First-principles data

At the r2SCAN level, silver tantalum oxide (AgTaO₃) (R3c, #161) shows an energy above hull of 0.0 meV/atom, a cohesive energy of 6.10 eV/atom, a density of 9.23 g/cm³ and a formation energy with spin-orbit coupling of -2.226 eV/atom. When AgTaO3 (perovskite type) is measured, the density is 9.244 g/cm³ (X-ray cell volume).
At the r2SCAN+U level, francium cobalt iron fluoride (FrCoFeF₆) (Imma, #74) shows an electron mass (along b) of 4.0 m_e and an electron mass (along c) of 46 m_e.